1. rhombohedral CsGeI3: r2SCAN+rVV10 density 4.61 g/cm³, energy above competing phases -15 meV/atom, cohesive energy 2.75 eV/atom
2. Sc4N3 (scandium nitride) in R-3m, No. 166: DFT-r2SCAN shear modulus 89 GPa, Young's modulus 221 GPa